Computed values

1. CuFe (R-3m): EAM (force field) cell volume per atom 11.8 Å³/atom